the gas-phase reaction Al(N(CH3)2)2(hfac) → Al(N(CH3)2)(hfac) + N(CH3)2, hfac: hexafluoroacetylacetonate | a collision-limit estimate on CCSD(T)//PBE0-D3(BJ) with Lindemann falloff (remark: not checked against measurements) | common logarithm of an upper bound to k in s⁻¹ at 300 °C, N2 bath gas at 100 Pa -6.8
m-zirconium oxide, tungsten atom occupying a zirconium lattice site (WZr) | r²SCAN with HSE06 band edges (remark: such peaks were too low in GaN) | free-to-bound emission peak (radiative hole capture, initial q = +1) 2.16 eV